{"compound": "Mo(110) with adsorbed H2", "method": "rev-vdW-DF2", "remark": "this method missed its lab check on binding energies", "harmonic free energy of adsorption at 10 Pa (200 °C) [eV]": 0.54, "harmonic free energy of adsorption at 10 Pa (300 °C) [eV]": 0.73, "harmonic free energy of adsorption at 10 Pa (400 °C) [eV]": 0.92}
{"compound": "N2H4 adsorbed on Cu(111)", "method": "r2SCAN+rVV10//rev-vdW-DF2", "remark": "the same calculation in rev-vdW-DF2 missed its lab check on binding energies", "harmonic free energy of adsorption at 10 Pa (200 °C) [eV]": 0.17, "harmonic free energy of adsorption at 10 Pa (300 °C) [eV]": 0.40, "harmonic free energy of adsorption at 10 Pa (400 °C) [eV]": 0.62}
{"compound": "CH3Br adsorbed on Al-terminated γ-TiAl(110)", "method": "rev-vdW-DF2", "remark": "this method missed its lab check on binding energies", "harmonic free energy of adsorption at 10 Pa (200 °C) [eV]": 0.68, "harmonic free energy of adsorption at 10 Pa (300 °C) [eV]": 0.89, "harmonic free energy of adsorption at 10 Pa (400 °C) [eV]": 1.09}
{"compound": "Ir(111) with adsorbed CH3C(CH3)O", "method": "r2SCAN+rVV10//rev-vdW-DF2", "remark": "the same calculation in rev-vdW-DF2 missed its lab check on binding energies", "harmonic free energy of adsorption at 10 Pa (200 °C) [eV]": 0.34, "harmonic free energy of adsorption at 10 Pa (300 °C) [eV]": 0.64, "harmonic free energy of adsorption at 10 Pa (400 °C) [eV]": 0.93}
{"compound": "Al(N(CH3)2)2(dmap) adsorbed on Al/Ni-terminated NiAl(110)", "system": "dmap: 1-dimethylamino-2-propoxide", "method": "r2SCAN+rVV10//rev-vdW-DF2", "remark": "the same calculation in rev-vdW-DF2 missed its lab check on binding energies", "harmonic free energy of adsorption at 10 Pa (200 °C) [eV]": -0.96, "harmonic free energy of adsorption at 10 Pa (300 °C) [eV]": -0.62, "harmonic free energy of adsorption at 10 Pa (400 °C) [eV]": -0.27}
{"compound": "MoF3* on the Si-terminated hexagonal MoSi2(10-11) surface", "method": "r2SCAN+rVV10//rev-vdW-DF2", "remark": "the same calculation in rev-vdW-DF2 missed its lab check on binding energies; the surface itself rearranges; a bond is so stretched that an adsorbate may be little more than its pieces; some starts fell apart, so it may be short-lived", "harmonic free energy of adsorption at 10 Pa (200 °C) [eV]": -2.41, "harmonic free energy of adsorption at 10 Pa (300 °C) [eV]": -2.14, "harmonic free energy of adsorption at 10 Pa (400 °C) [eV]": -1.87}
{"compound": "adsorbed CH3CH(CH3)CH3 on Hf/N-terminated HfN(100)", "method": "rev-vdW-DF2", "remark": "this method missed its lab check on binding energies; the program warned about an electronic state", "harmonic free energy of adsorption at 10 Pa (200 °C) [eV]": 0.71, "harmonic free energy of adsorption at 10 Pa (300 °C) [eV]": 0.94, "harmonic free energy of adsorption at 10 Pa (400 °C) [eV]": 1.16}
{"compound": "adsorbed Al(C2H5)3 on Al/Rh-terminated RhAl(110)", "method": "optB88-vdW//rev-vdW-DF2", "remark": "the same calculation in rev-vdW-DF2 missed its lab check on binding energies", "harmonic free energy of adsorption at 10 Pa (200 °C) [eV]": -0.25, "harmonic free energy of adsorption at 10 Pa (300 °C) [eV]": 0.05, "harmonic free energy of adsorption at 10 Pa (400 °C) [eV]": 0.35}
{"compound": "NHNH adsorbed on N-terminated ε-TaN(10-11)", "method": "RPBE//rev-vdW-DF2", "remark": "the same calculation in rev-vdW-DF2 missed its lab check on binding energies", "harmonic free energy of adsorption at 10 Pa (200 °C) [eV]": -2.25, "harmonic free energy of adsorption at 10 Pa (300 °C) [eV]": -1.98, "harmonic free energy of adsorption at 10 Pa (400 °C) [eV]": -1.72}
{"compound": "Ru(acac)3 adsorbed on the Ru(0001) surface", "system": "acac: acetylacetonate", "method": "optB88-vdW//rev-vdW-DF2", "remark": "the same calculation in rev-vdW-DF2 missed its lab check on binding energies; an adsorbed state has a lower form, perhaps behind a barrier", "harmonic free energy of adsorption at 10 Pa (200 °C) [eV]": -1.32, "harmonic free energy of adsorption at 10 Pa (300 °C) [eV]": -0.93, "harmonic free energy of adsorption at 10 Pa (400 °C) [eV]": -0.54}
{"compound": "TaBr3/Al3Ta(110) (Al-terminated)", "method": "optB88-vdW//rev-vdW-DF2", "remark": "the same calculation in rev-vdW-DF2 missed its lab check on binding energies", "harmonic free energy of adsorption at 10 Pa (200 °C) [eV]": -2.69, "harmonic free energy of adsorption at 10 Pa (300 °C) [eV]": -2.39, "harmonic free energy of adsorption at 10 Pa (400 °C) [eV]": -2.10}
{"compound": "Al(N(CH3)2)Cl2 adspecies on the Al-terminated (100) surface of RuAl", "method": "rev-vdW-DF2", "remark": "this method missed its lab check on binding energies", "harmonic free energy of adsorption at 10 Pa (200 °C) [eV]": -1.42, "harmonic free energy of adsorption at 10 Pa (300 °C) [eV]": -1.13, "harmonic free energy of adsorption at 10 Pa (400 °C) [eV]": -0.84}
{"compound": "HF adsorbed on Rh(211)", "method": "optB88-vdW//rev-vdW-DF2", "remark": "the same calculation in rev-vdW-DF2 missed its lab check on binding energies", "harmonic free energy of adsorption at 10 Pa (200 °C) [eV]": 0.59, "harmonic free energy of adsorption at 10 Pa (300 °C) [eV]": 0.79, "harmonic free energy of adsorption at 10 Pa (400 °C) [eV]": 0.98}
{"compound": "W(110) with adsorbed AlHCl2", "method": "optB88-vdW//rev-vdW-DF2", "remark": "the same calculation in rev-vdW-DF2 missed its lab check on binding energies", "harmonic free energy of adsorption at 10 Pa (200 °C) [eV]": -1.58, "harmonic free energy of adsorption at 10 Pa (300 °C) [eV]": -1.32, "harmonic free energy of adsorption at 10 Pa (400 °C) [eV]": -1.07}
{"compound": "Co(0001) with adsorbed H2O", "method": "r2SCAN+rVV10//rev-vdW-DF2", "remark": "the same calculation in rev-vdW-DF2 missed its lab check on binding energies", "harmonic free energy of adsorption at 10 Pa (200 °C) [eV]": 0.50, "harmonic free energy of adsorption at 10 Pa (300 °C) [eV]": 0.71, "harmonic free energy of adsorption at 10 Pa (400 °C) [eV]": 0.91}
{"compound": "SiHCl3* on TiSi2(131) (C54 phase, Si/Ti termination, cell with a < b < c)", "method": "r2SCAN+rVV10//rev-vdW-DF2", "remark": "the same calculation in rev-vdW-DF2 missed its lab check on binding energies", "harmonic free energy of adsorption at 10 Pa (200 °C) [eV]": 0.23, "harmonic free energy of adsorption at 10 Pa (300 °C) [eV]": 0.47, "harmonic free energy of adsorption at 10 Pa (400 °C) [eV]": 0.71}